Compound & Space group & System & Method & Remark & Volume [Å³ per atom] \\
\hline
TiMoN & P4/nmm & - & optB86b-vdW & - & 12 \\
AlB2 & P6/mmm & -1% uniaxial strain along [0001] & HSE06 & - & 8 \\
ZrPtSSe$_{3}$ & P3m1 & +0.75% biaxial strain parallel to (0001) & HSE06+D3(BJ) & - & 22 \\
La$_{2}$GaSi$_{2}$ & P4/mbm & - & PBEsol & - & 23 \\
BaNiGa2 & R-3m & - & r2SCAN & - & 23 \\
ilmenite-type ZnTiO3 & R-3 & +1.2% biaxial strain in the (0001) plane & PET-OMat-S (machine-learned potential) & - & 11 \\
In4AlP4As & I-4m2 & - & GFN1-xTB (tight binding) & - & 26 \\
Sn$_{3}$Si$_{5}$GeC$_{3}$ & Cm & -1.5% biaxial strain parallel to (001) & HSE06 & - & 18 \\
ZrTi$_{4}$C$_{5}$ & I4/m & - & r2SCAN & - & 11 \\
CdSn$_{3}$O$_{4}$ & Amm2 & +1% biaxial strain parallel to (001) & r2SCAN+D3(BJ) & - & 17 \\
ZrVIr & Imma & - & PBEsol & - & 16 \\
TaTiC & P31m & - & HSE06 & - & 13 \\
HfZrMoCu & P4mm & - & SevenNet-0 (machine-learned potential) & doubtful: it relaxed to a cell whose proportions differ from the given one's by over 8% & 18 \\
Sn$_{2}$S$_{3}$Te & P$\bar{3}$m1 & -0.5% biaxial strain parallel to (0001) & SevenNet-0+D3(BJ) (machine-learned potential) & - & 24 \\
TaZrV$_{2}$N$_{4}$ & Pmm2 & - & r2SCAN & - & 10 \\
γ-Ge3N4 & Fd-3m & +1% uniaxial strain along [001] & HSE06 & - & 10 \\